DFT results

the reaction CCHCHCHC* → CCHCHCC* + H* on Mo(110) by RPBE//rev-vdW-DF2 (remark: not checked against measurements) => energy change of the surface reaction, each species adsorbed on its own -0.30 eV